Computed values

Calculations on the Bi2O3 (001) surface (P-421c, #114) (film thickness 11.1 Å) with optB88-vdW yield an ionization energy of 6.87 eV.
Calculations on an isolated sheet of As2Se3 (R-3m, #166) (number of layers: 2) with LDA yield an electron affinity of 4.66 eV.
With LAK, we obtain for the V_In[0] defect (site 2 of 2) in AlIn2N3 (P3m1, #156) (calculated in a cell of 24 atoms) a net spin moment of the cell of 3 μB and a largest spin moment on one atom of 0.596 μB.
Calculations on Si3GeSn2 (P3m1) with r²SCAN yield a lattice constant a of 4.087 Å and a lattice constant c of 10.31 Å.